According to r2SCAN, CaLaSn$_{2}$ [Amm2] has a plasma frequency ω$_{p}$ of 2.43 eV, a √⟨v_F²⟩ of 3.23 ×10⁵ m/s, a ρ·λ of 29.3 ×10⁻¹⁶ Ω m², an ω$_{p}$,min of 1.38 eV, a maximum plasma frequency of 3.45 eV and a best-axis ρλ of 15.9 ×10⁻¹⁶ Ω m². According to r2SCAN, MgCuAl$_{2}$ [Cmcm] has a plasma frequency ω$_{p}$ of 6.49 eV, a √⟨v_F²⟩ of 9.92 ×10⁵ m/s, a ρ·λ of 12.3 ×10⁻¹⁶ Ω m², an ω$_{p}$,min of 5.50 eV, a maximum plasma frequency of 7.03 eV and a best-axis ρλ of 10.7 ×10⁻¹⁶ Ω m². According to r2SCAN, NbTcSi [P-62m] has a plasma frequency ω$_{p}$ of 2.75 eV, a √⟨v_F²⟩ of 2.27 ×10⁵ m/s, a ρ·λ of 16.8 ×10⁻¹⁶ Ω m², an ω$_{p}$,min of 2.21 eV, a maximum plasma frequency of 3.60 eV and a best-axis ρλ of 12.0 ×10⁻¹⁶ Ω m². According to r2SCAN, Co$_{2}$NiAl$_{3}$ [P4/mmm] has a plasma frequency ω$_{p}$ of 4.48 eV, a √⟨v_F²⟩ of 5.34 ×10⁵ m/s, a ρ·λ of 14.0 ×10⁻¹⁶ Ω m², an ω$_{p}$,min of 4.48 eV, a maximum plasma frequency of 4.49 eV and a best-axis ρλ of 13.9 ×10⁻¹⁶ Ω m².